Computed values

Within PBEsol on HSE06 geometries, the F_O-H_i associate in orthorhombic hafnium dioxide (No. 29) (charge -1, spin 1/2, on the O site with 3 Hf at a mean 2.10 Å, about C1 symmetry, nucleus: Hf with 6 O at 2.10 to 2.41 Å, 1 F at 2.13 Å and 1 H at 2.19 Å, 3.52 Å from the atom with the most spin) (remark: hardly checked against measurements for such a metal; this charge is never the stable one; the electron may be partly the host's own; the orbital term is left out, and may be large; the isotropic part lacks core polarization) is found to have an isotropic hyperfine coupling constant of ¹⁷⁷Hf of 71.9 MHz and an axial part (A∥ − A_iso)/2 of the ¹⁷⁷Hf hyperfine tensor of 6.92 MHz.